Simulation summary

amorphous Ge26Si19Se55 by r²SCAN (remark: a learned potential made the glass) => dielectric constant κ (static) 13.2
amorphous Zr0.75Hf0.25OxNy (N/(N+O) = 0.11) by r²SCAN (remark: a learned potential made the glass) => dielectric constant κ (static) 25.8
amorphous Zr0.57Mg0.29La0.14O1.64 by r²SCAN (remark: a learned potential made the glass) => dielectric constant κ (static) 21.1
amorphous Zr60Al18Nb13Ta9 oxide by r²SCAN (remark: a learned potential made the glass) => dielectric constant κ (static) 19.1
amorphous As46Si21Se33 by r²SCAN (remark: a learned potential made the glass) => dielectric constant κ (static) 9.06
amorphous Zr0.5Si0.26La0.24O1.88 by r²SCAN (remark: a learned potential made the glass) => dielectric constant κ (static) 17.2
amorphous Sn0.53Al0.24Si0.23O1.88 by r²SCAN (remark: a learned potential made the glass) => dielectric constant κ (static) 10.1
amorphous In57Al30Zr13 oxide by r²SCAN (remark: a learned potential made the glass) => dielectric constant κ (static) 15.1
amorphous Si93Al7 oxynitride with 34% N by r²SCAN (remark: a learned potential made the glass) => dielectric constant κ (static) 5.49
amorphous Hf55Al40Nb5 oxide by r²SCAN (remark: a learned potential made the glass) => dielectric constant κ (static) 15.1
amorphous In20Ge9Se40Te31 by r²SCAN (remark: a learned potential made the glass) => dielectric constant κ (static) 21.6
amorphous Sn0.42In0.31Si0.27O1.845 by r²SCAN (remark: a learned potential made the glass) => dielectric constant κ (static) 12.7